With RPBE, we obtain for a Si dangling bond back-bonded to three O atoms near the SiO<sub>2</sub>/Si(110) interface (4.3 Å into the amorphous SiO2 from interface 2, total charge 0, reaction: Si• + HCl → Si-Cl + H) (remark: one path at one site in one model; the path dips below its end; not checked against measurements) an energy of the final state with respect to the neutral dangling bond plus free HCl of 0.79 eV.

With LC-ωPBE, we obtain for a Ge dangling bond back-bonded to three Ge atoms near the GeO<sub>2</sub>/Ge(001) interface (1.5 Å into the Ge from interface 2, total charge 0, reaction: Ge• + HCl → Ge-Cl + H) (remark: one path at one site in one model; the released atom ends up bonded, not free; an end point may not be fully relaxed; not checked against measurements) an energy of the final state with respect to the neutral dangling bond plus free HCl of 1.36 eV.

Calculations on near-interface Si dangling bond (back bonds: 2 Si, 1 O) in HfO<sub>2</sub> on Si(001) (0.4 Å into the Si from interface 1, the upper (001) face of Si against HfO2, total charge 0, reaction: Si• + HCl → Si-Cl + H) with HISS (remark: one path at one site in one model; the released atom ends up bonded, not free; an end point may not be fully relaxed; the path dips below its end; the products have a lower arrangement; not checked against measurements) yield an energy of the final state with respect to the neutral dangling bond plus free HCl of 0.37 eV.